Calculated properties

IrAsTe [Pmn21], (100) surface, 17.7 Å film
functional: revTPSS
work function: 4.84 eV

AgGeSeS2 [C2/m], sheet, 2 layers
functional: OFR2
work function: 5.44 eV

Pd2GeSi [P21], (100) surface, 9.8 Å film
functional: DFT (LDA)
work function: 4.78 eV

orthorhombic Cu₅Au₆Ni [Immm], (001) surface, d_slab = 11.9 Å
functional: DFT-PBEsol
work function: 4.99 eV

monoclinic Ag₂Ca₃Ba₂ [C2/m], (110) surface, d_slab = 12.6 Å
functional: DFT-PBEsol
work function: 2.61 eV

cubic In₂Pd [Fm3̄m], (111) surface, d_slab = 7.3 Å
functional: HISS
remark: doubtful
work function: 4.21 eV

monoclinic VTiSi₄ [C2/m], (001) surface, d_slab = 14.2 Å
functional: DFT-PBEsol
work function: 4.34 eV

rhombohedral Bi₂SnHg [R3̄m], (112̄0) surface, d_slab = 6.6 Å
functional: DFT-HSE06
remark: doubtful
work function: 3.96 eV

trigonal Sn₂NbS₆ [P3̄1m], isolated sheet, 1-layer
functional: HSE06+D3(BJ)
remark: doubtful: the cells may differ in a second way, such as a distortion that only some of them made, so their differences needn't come from the stated change
work function: 6.09 eV

IrVNbTi, slab cut parallel to the (110) plane, thickness ≈ 13 Å, Pt substituted for the outermost Ir
functional: DFT-r2SCAN
work function: 4.44 eV

tetragonal IrTaTi₂ [P4/mmm], (110) surface, d_slab = 8.7 Å
functional: v2-sregTM
work function: 4.35 eV

hexagonal GaNb₂N [P6₃/mmc], (112̄0) surface, d_slab = 7.8 Å
functional: optPBE-vdW
work function: 3.94 eV

orthorhombic BiSnAu₂ [Pmmn], (100) surface, d_slab = 11.0 Å
functional: BLYP
work function: 4.07 eV

rhombohedral Ni₃PtSc₄ [R3̄m], (112̄0) surface, d_slab = 11.2 Å
functional: DFT-PBEsol
work function: 3.61 eV

MoO2Cl2, N substituting for O (site 2 of 2) in a sheet, 25% N
functional: HLE16
remark: doubtful
work function: 9.33 eV

GaIn₂Sr₄, slab cut parallel to the (101̄1) plane, thickness ≈ 14 Å, indices referred to the ordered cell, Ba substituted for the outermost Sr
functional: DFT-r2SCAN
work function: 2.55 eV